At the DFT (r2SCAN) level, Cr2VSe4 (space group C2/m) shows a band gap pressure coefficient of -17.7 meV/GPa, a calculated bandgap volume deformation potential α_V of 1.18 eV, a calculated hydrostatic deformation potential of the lowest direct gap (dE/d ln V) of 1.16 eV, a d(log moment)/d(log volume) of 0.44 and a bulk modulus of 66.7 GPa.
According to DFT (r2SCAN), La2MoO6 (space group I41/acd) has a band gap pressure coefficient of -47.6 meV/GPa, a calculated bandgap volume deformation potential α_V of 4.93 eV, a calculated hydrostatic deformation potential of the lowest direct gap (dE/d ln V) of 4.04 eV and a bulk modulus of 104 GPa.
According to r²SCAN+U, Ni4TiGeO8 (space group F-43m) has a band gap pressure coefficient of 20.7 meV/GPa, a calculated bandgap volume deformation potential α_V of -4.17 eV, a calculated hydrostatic deformation potential of the lowest direct gap (dE/d ln V) of -4.17 eV, a d(log moment)/d(log volume) of 0.06 and a bulk modulus of 201 GPa.
According to DFT (r2SCAN), Ba2TaN3 (space group Cmcm) has a band gap pressure coefficient of -8.8 meV/GPa, a calculated bandgap volume deformation potential α_V of 0.68 eV, a calculated hydrostatic deformation potential of the lowest direct gap (dE/d ln V) of 1.19 eV and a bulk modulus of 77.9 GPa.